First-principles data

Formula  Case  Functional  Remark  Estimated residual outward kinetic energy of F after escape, for a recoil energy of 6.785 eV [eV]  Estimated residual outward kinetic energy of F after escape, for a recoil energy of 8.339 eV [eV]
initially bare Si(100), with buckled dimers (p(2×2)), then modified (added F: 1.7 per nm²)  recoil ejection of F from the surface, kick along the outward normal to the F atom, which has 1 F-Si bond to the surface and is outermost, 1.18 nm² cell at 0 K  r²SCAN molecular dynamics  not checked against measurements  0.16  2.01